Calculated properties

amorphous La2Si2O7, one N2 molecule, at one cell's bottleneck, in a ring of 2 La, 3 Si and 5 O atoms, centred 0.7 Å from the nearest atom of the undisturbed glass, closest contact N to O 2.47 Å | r²SCAN+rVV10 (remark: a learned potential made the glass; bonds of the glass change) | hop length: 5.3 Å | largest net atomic displacement in the glass network on barrier crossing: 0.3 Å | single-hop migration barrier from the shallower site (coarser settings): 1.65 eV | saddle-point energy of that single hop relative to its lower-energy endpoint (lower-precision settings): 2.29 eV
4H-silicon carbide [P6₃mc, hexagonal], silver incorporated on the carbon sublattice, 4H, C(h) site, q = +3 | PBEsol (partly with r²SCAN force constants) + T-matrix (remark: not checked against measurements; the defect's scattering is probably a little low; a charged defect's resonance can depend on the cell's size; from a small supercell, whose images affect the defect strongly) | first (lowest) phonon-scattering resonance frequency, from phase shifts, whether sharp or broad: 1.7 THz
Ge(111), with one H on each top Ge atom, ordered monolayer of the alkyne C10H18 (Ge-H* + R-C≡CH → Ge-CH=CHR*, R = octyl), 3.61 molecules per nm², 1 per cell | optB88-vdW on rev-vdW-DF2 geometries (remark: not checked against measurements) | reaction energy per molecule relative to the uncoated surface and gas-phase molecules (negative = favorable): -2.77 eV
Si-N cleavage by aqueous HF/HCl in a Si(CH₃)₂(NH₂)-NHSiH₃ cluster representing SiCN, 3 additional explicit water molecules, 1 M preassociated etchant, associative pathway | ωB97M-V/SMD//B3LYP-D4 (remark: this method missed its lab check; the vibrations don't confirm a saddle) | Gibbs free energy of TS3 (Si-N bond cleavage) relative to the separated reactants at 25 °C: -65.4 kJ mol⁻¹
monoclinic zirconium oxide [P2₁/c, monoclinic], iron incorporated on the zirconium sublattice, charge -2, spin 2, about C1 symmetry, nucleus: O with 3 Zr at 2.10 to 2.18 Å, 2.47 Å from the atom with the most spin | hybrid DFT (HSE06) | ¹⁷O principal hyperfine coupling constant (smallest in magnitude): -3.26 MHz | ¹⁷O principal hyperfine coupling constant (middle by magnitude): -3.58 MHz | largest-magnitude principal value of the ¹⁷O hyperfine tensor: -7.31 MHz | core-polarization contribution to the ¹⁷O isotropic hyperfine coupling constant: 0.61 MHz
amorphous In-Ga-Zn oxide (In:Ga:Zn = 1:1:4), O atom (neighbours Zn at 1.90 Å (which has 4 O), Zn at 1.92 Å (4 O), Zn at 1.93 Å (4 O), In at 2.58 Å (6 O); 2.68 Å from the defect) at interstitial H (charge -1; as H on metal; nearest metals Zn at 1.7 Å, In at 2.0 Å, Zn at 2.8 Å, In at 3.3 Å and Zn at 3.4 Å) | DFT (r2SCAN) (remark: such values missed their lab check; a learned potential made the glass; usually not the lowest form at this charge; the sign means little, as η is near 1) | C_Q(¹⁷O): 2.52 MHz | asymmetry parameter of the nuclear quadrupole interaction: 0.92
amorphous In-Ga-Zn-O (In:Ga:Zn = 2:1:1), O atom (of those within 4 Å) whose 1s level changes most at an O vacancy (charge +2) | LAK on r²SCAN geometries (remark: such values missed their lab check; a learned potential made the glass; some sites aren't minima in HSE06; some sites include a lasting rearrangement of the glass) | ¹⁷O NMR quadrupolar coupling magnitude abs(C_Q), averaged over the 3 sites with 3 O–In and 1 O–Ga bonds each: 3.41 MHz | mean magnitude of the nuclear quadrupole coupling constant C_Q of ¹⁷O over the 6 sites bonded to 1 In, 1 Ga and 1 Zn: 4.04 MHz
O vacancy with added NH near the a-La₂O₃/a-SiO₂ interface, z = 1.8 Å into amorphous La₂O₃, with z = 0 at interface 1 | DFT (r2SCAN) (remark: one site in one model; a nearby site is lower; a lower state of another sort isn't counted; not checked against measurements) | binding energy (positive if bound) relative to a free NH radical, charge +1 before and after: 3.69 eV
TaSi₂ (tantalum disilicide) [P6₂22, hexagonal], O at a vacancy trap on the Si sublattice, nearest neighbors of O: 1 Si | r²SCAN+rVV10 on rescaled r²SCAN geometries (remark: not checked against measurements) | binding energy of interstitial oxygen to the vacancy excluding ZPE (positive for attraction): 1.71 eV | vacancy trap binding energy for the oxygen interstitial (attraction positive, r2SCAN ZPVE included): 1.72 eV
the transition state for diffusion of O into the Al-terminated RuAl(100) surface, the most weakly bound atom of an adsorbed layer of 5.6 O atoms/nm² (4 per cell), with the others left on the surface, between its most stable site on the surface and that up to 2.15 Å deep | rev-vdW-DF2 (remark: rough, as the saddle is mainly a motion of other atoms; the saddle leads to a state with another adatom moved) | wavenumber ν̃ of the lower of two localised O modes across the path in a static lattice: 562 cm-1 | O vib. freq. (fixed host, higher of 2 modes ⊥ to path): 728 cm-1
GaSb (gallium antimonide), iodine incorporated on the antimony sublattice, optimal growth conditions for doping, I at -1.06 eV and Sb at -0.42 eV on a chemical-potential scale where the pure elements are 0 | r²SCAN+rVV10 with HSE06 band edges (remark: an unsure finite-size correction; not checked against measurements) | defect formation energy at the valence band maximum (q = +2): 1.16 eV | defect formation energy at the valence band maximum (q = 0): 2.63 eV | defect formation energy at the valence band maximum (q = -1): 3.67 eV | defect formation energy at the valence band maximum (q = -2): 4.48 eV | defect formation energy at the valence band maximum (q = -3): 6.08 eV | defect formation energy with EF halfway between the VBM and CBM: 2.04 eV
rutile titania, iron incorporated on the titanium sublattice, net magnetization 5 μB (q = -1), 4 μB (q = -2) | hybrid DFT (HSE06) (remark: the carrier changes its orbital on the way; depends on the cell's size; such barriers missed their lab check, and real ones can be far lower) | nonradiative electron capture barrier in the Marcus approximation, charge state -1 before capture: 0.00 eV